Nb₃Pd₂ (I4/mmm) ((001)-plane biaxial strain: +3%, cell clamped out of plane) was studied in HSE06, where its density of states within about 0.2 eV of the Fermi energy equals 0.713 states/eV per atom, its strain energy equals 38.93 meV atom⁻¹ and its mean in-plane normal stress in the tension-positive convention equals 11.87 GPa.
Within WC, Au₂AgAl (P4/mmm) is found to have a density of states within about 0.2 eV of the Fermi energy of 0.264 states/eV per atom and a mean Fermi velocity ⟨vF⟩ of 10.72 10⁵ m/s.
GeIn₂Te₄ (R-3m) was studied in LDA, where its density of states within about 0.2 eV of the Fermi energy equals 0.263 states/eV per atom, its shear modulus (VRH average) equals 15.20 GPa, its polycrystalline Young's modulus (Hill) equals 40.10 GPa, its stiffness matrix element C11 equals 77.59 GPa, its stiffness matrix element C12 equals 30.83 GPa and its stiffness matrix element C13 equals 26.26 GPa.
Mn₂Sn (P4/nmm) was studied in HSE06, where its density of states within about 0.2 eV of the Fermi energy equals 0.274 states/eV per atom, its electron spin polarization in an energy window around EF equals 0.76 % and its maximum local spin moment equals 4.380 μB.